First-principles data

Compound; Symmetry; System; Functional; Remark; ⁹¹Zr dipolar hyperfine term T (A∥ = a_iso + 2T) [MHz]
ordered Hf0.5Zr0.5O2; Pc, monoclinic; W_Hf-C_O complex, polar orthorhombic phase, Hf and Zr in alternate (001) planes, charge -1, spin 1/2, on the O site with 1 Hf and 2 Zr at a mean 2.11 Å, about C1 symmetry, nucleus: Zr with 6 O at 2.10 to 2.28 Å and 1 C at 2.15 Å, 3.53 Å from the atom with the most spin; PBEsol on HSE06 geometries; "hardly checked against measurements for such a metal; the isotropic part lacks core polarization"; 0.61
monoclinic zirconium dioxide; -; N_O-Mg_Zr complex, charge 0, spin 1/2, on the O site with 3 Zr at a mean 2.09 Å, about C1 symmetry, nucleus: Zr with 7 O at 2.06 to 2.28 Å, 3.02 Å from the atom with the most spin; HSE; the isotropic part lacks core polarization; -2.67